crystal & space group & system & method & remark & result & expt. \\
\hline
ordered In$_{0.5}$Ga$_{0.5}$N & Cm, no. 8 & silicon incorporated on the gallium sublattice (Si$_{\mathrm{Ga}}$) (site 2 of 3), 1-in-9 replacement & DFT-PBEsol & - & substitution energy -0.7 eV & - \\
TeSe & C2, no. 5 & - & PBE+D3(BJ) & doubtful: the gap is so narrow that the bands may be crossed or inverted & computed band gap 0.1 eV & Se0.5Te0.5 (alloy, P3121): optical gap = 0.75 eV (approximate, nominal composition, optical absorption) \\
Al$_{3}$In$_{3}$SbAs$_{4}$P & Cm, no. 8 & - & DFT-PBEsol & - & formation energy -0.3 eV per atom & - \\
AgTaS$_{3}$ (silver tantalum sulfide) & Cmcm, no. 63 & - & WC & - & density of states within about 0.2 eV of the Fermi level 0.038 states/eV per atom & - \\
Y$_{3}$InN$_{4}$ (yttrium indium nitride) & R-3m, no. 166 & zirconium incorporated on the yttrium sublattice (Zr$_{\mathrm{Y}}$) (site 1 of 2), 1-in-12 replacement & DFT (LDA) & - & computed widest gap near the Fermi level 0.730 eV; computed gap between filled and empty levels 0.000 eV & - \\
Heusler LiAg$_{2}$Sn(110) & - & 4.6 Å thick film & DFT-PBEsol & - & surface energy 0.7 J/m² & - \\
TaIrS4 & Pmn21 & - & PBE+D3(BJ) & - & lattice constant a 3.461 Å; lattice constant b 11.23 Å; lattice constant c 11.48 Å; density 7.460 g/cm³; mean distance to the nearest neighbour 2.391 Å; mean spacing of the layers 5.742 Å & - \\
CdZnSSe & Pmm2, no. 25 & - & DFT-PBE & - & shear modulus (Hill average) 21.61 GPa; Young's modulus (Hill average) 57.35 GPa; Poisson's ratio (Hill average) 0.327; longitudinal speed of sound in a polycrystal 4.164 km/s; transverse speed of sound in a polycrystal 2.111 km/s; elastic Debye temperature 241.8 K & - \\
intermetallic Zr$_{2}$Ni & I4/mcm, no. 140 & copper incorporated on the nickel sublattice (Cu$_{\mathrm{Ni}}$), 12.5% Cu-doped, under +1.2% (001) epitaxial strain & DFT (LDA) & - & lattice constant a 6.444 Å; lattice constant c 5.030 Å; mean distance from the doped site to its 10 nearest neighbours 2.704 Å; change in volume per atom 0.082 % & - \\
Li$_{2}$CaSiO$_{4}$ & I-42m, no. 121 & neutral calcium vacancy defect (Vac$_{\mathrm{Ca}}$), relative to the pure elements, supercell of 32 atoms & DFT-PBEsol & - & formation energy 9.3 eV & - \\
SnSi$_{5}$C$_{4}$Ge$_{2}$ & P3m1, no. 156 & neutral antisite silicon on the germanium sublattice (Si$_{\mathrm{Ge}}$) (3-fold site), 36-atom supercell & PBE+D3(BJ) & - & density of states within about 0.4 eV of the Fermi level 0.161 states/eV per atom & - \\
MnCrIr$_{6}$Si$_{8}$ (manganese chromium iridium silicide) & R3, no. 146 & - & DFT-r2SCAN & - & net magnetic moment 0.2 μB per atom & - \\